Simulation summary

Bi₂IrO₆ in Pc, Mössbauer hyperfine parameters of 193Ir by r2SCAN meta-GGA -> Ir isomer shift δ (vs. Ir metal) 0.38 mm/s
InMo₃Se₃ in P6₃/m by r2SCAN meta-GGA -> per-atom electron population of the occupied In(5s) states 1.9, band center ε_5s − EF of occupied In states -4.22 eV, per-atom electron population of the occupied In(5p) states 0.9, per-atom electron population of the occupied Mo(4d) states 5.2, band center ε_4d − EF of occupied Mo states -3.16 eV, per-atom electron population of the occupied Se(4p) states 4.5
EuCuScS3 in Cmcm by r2SCAN meta-GGA -> net spin moment 0.00 μ_B/atom
CdS₂O₃·2H₂O in P2₁/c by r2SCAN+rVV10 -> per-atom electron population of the occupied Cd(4d) states 10, normalized first moment of the occupied Cd 4d projected density of states about the VBM -6.66 eV, per-atom electron population of the occupied H(1s) states 0.4, normalized first moment of the occupied H 1s projected density of states about the VBM -7.45 eV, per-atom electron population of the occupied S(3p) states 3.0, normalized first moment of the occupied S 3p projected density of states about the VBM -2.61 eV
C₂₄H₂₆N₂O₁₄Zn₂ in P1̄ by r2SCAN+rVV10 -> me* 30.00 mₑ
As₃CsO₁₂Sn₂ in R3̄c by r2SCAN meta-GGA -> me* 0.35 mₑ
Ga₄Ni₂RhSr in R3̄m by r2SCAN meta-GGA -> DOS at the Fermi level 0.42 per eV per atom
InSn₃ in Immm by r2SCAN meta-GGA -> reflectance at 450 nm 87 %, reflectance at 550 nm 86 %, reflectance at 633 nm 83 %, reflectance at 650 nm 83 %
Ni₃Si₄Y₂Zn in P4̄m2 by r2SCAN meta-GGA -> DOS at the Fermi level 0.31 per eV per atom
Co₂IrPa in P4/mmm by r2SCAN meta-GGA -> DOS at the Fermi level 0.53 per eV per atom
CoMnPt₆ in P4/mmm by r2SCAN meta-GGA -> volume per atom 14.7 Å³/atom
Br₄CsTi in C2/c by r2SCAN+U+rVV10 -> onset of opposite-spin states below the top of the valence band 0.62 eV, energy of the other spin channel's band edge above the conduction band minimum 0.66 eV
AlS₂SeY₄ in P2/m by r2SCAN meta-GGA -> DOS at the Fermi level 0.37 per eV per atom
Mg2Ru5GaP2 in P4/mbm by r2SCAN meta-GGA -> Ru–P nearest-neighbor distance 2.26 angstrom, Ru–Ga nearest-neighbor distance 2.60 angstrom, Mg–P nearest-neighbor distance 2.69 angstrom
Cd₆Sb₁₂Sr₁₁ in C2/m by r2SCAN+rVV10 shifted to the HSE06 gap -> long-wavelength index of refraction 3.36, optical permittivity ε_opt 11.3, n(589 nm) 4.17, Δn (long-wavelength limit) 0.206, Δn at 589 nm 0.206, direct absorption onset at α = 1 μm⁻¹ 0.99 eV
Ag₇PaSe₆ in R3 by r2SCAN meta-GGA -> mean Ag Bader volume 19.6 Å3, mean Pa Bader volume 19.9 Å3, mean Se Bader volume 29.6 Å3